Sm₃ReO₈ (space group P2₁/c, monoclinic) by r2SCAN meta-GGA => density 8.27 g/cm³, energy above competing phases -104 meV/atom
Al₂WO₆ (space group P-31m, trigonal) by r²SCAN+rVV10 => density 6.66 g/cm³, energy above competing phases 18 meV/atom, cohesive energy 6.55 eV/atom
KCd₄P₃ (space group R-3m, rhombohedral) by r²SCAN+rVV10 => density 5.02 g/cm³, energy above competing phases -32 meV/atom, cohesive energy 2.40 eV/atom
bismuth selenobromide (space group Pnma, orthorhombic) by r²SCAN+rVV10 => density 6.84 g/cm³, energy above competing phases -23 meV/atom, cohesive energy 2.88 eV/atom [measured: density = 6.94 g/cm³ (298 K, X-ray)]
TlLuS₂ (space group R3m, rhombohedral) by r²SCAN+rVV10 => density 7.47 g/cm³, energy above competing phases 16 meV/atom, cohesive energy 4.95 eV/atom
Zr₅Ga₂Si (space group I4/mcm, tetragonal) by r2SCAN meta-GGA => density 6.60 g/cm³, energy above competing phases 16 meV/atom, cohesive energy 5.53 eV/atom, states at Fermi level 0.67 per eV per atom
Pd₃Tl (space group I4/mmm, tetragonal) by r2SCAN meta-GGA => density 13.14 g/cm³, energy above competing phases 19 meV/atom, cohesive energy 3.83 eV/atom, states at Fermi level 0.67 per eV per atom
potassium hexafluoroantimonate (space group P4₂/mcm, tetragonal) by r2SCAN meta-GGA => density 3.43 g/cm³, energy above competing phases -241 meV/atom, cohesive energy 3.86 eV/atom [measured: KSbF6 (cubic, Ia-3): density = 3.457 g/cm³]
BaLaCu₄ (space group P6/mmm, hexagonal) by r2SCAN meta-GGA => density 6.51 g/cm³, energy above competing phases 24 meV/atom, cohesive energy 3.69 eV/atom, states at Fermi level 0.63 per eV per atom
YZrPd2 (space group Pmmn) by r2SCAN meta-GGA => density 7.90 g/cm³, energy above competing phases 28 meV/atom, cohesive energy 5.27 eV/atom, states at Fermi level 0.65 per eV per atom
Nb₃C₂S₂ (space group P-3m1, trigonal) by r2SCAN meta-GGA => density 5.89 g/cm³, cohesive energy 6.65 eV/atom, states at Fermi level 0.49 per eV per atom
CaMgS₂ (space group R-3m, rhombohedral) by r2SCAN meta-GGA => density 2.64 g/cm³, energy above competing phases 29 meV/atom, cohesive energy 4.46 eV/atom